Task: estimate the DFT-r2SCAN result for Pb2 Sr1 Te3 [No. 164].
Answer: reciprocal of the direction-averaged inverse hole effective mass 0.267 mₑ

Q: What does BEEF-vdW give for the (110) surface plane of Al1 Nb2 Ru3 [No. 123] (8.7 Å slab) (remark: doubtful: it includes the strain energy of another functional's geometry)?
A: The specific surface energy is 2.11 J/m².

Q: What does DFT-r2SCAN give for the point defect Lu_Hf (4-fold site) in Hf3 Si2 [No. 127] (1 in every 24 substituted)?
A: The unit-cell edge length a is 7.021 angstrom, the cell parameter along the c axis is 3.661 angstrom, the ⟨d⟩ from the doped site to its 4 NNs is 2.818 angstrom and the lattice volume change on a per-atom basis is 0.606 %.

Q: What does DFT-r2SCAN give for the point defect Pb_Ag (16-fold site) in Ag6 Au7 [No. 166] (1 in every 24 substituted)?
A: The ΔE_sub is 0.02 eV.